Computed values

Q: What does rev-vdW-DF2 give for Ta(CH3)(NH)Cl on N-terminated ε-TaN(10-11) (remark: some starts fell apart, so it may be short-lived)?
A: The shortest Ta–N bond length between adsorbate and surface is 2.10 angstrom, the nearest-neighbor distance from adsorbate Ta to surface Ta is 2.77 angstrom, the shortest C–Ta bond length between adsorbate and surface is 2.45 angstrom, the shortest H–Ta bond length between adsorbate and surface is 2.12 angstrom, the shortest N–Ta bond length between adsorbate and surface is 2.17 angstrom and the Ta–C bond length in the adsorbate is 2.21 angstrom.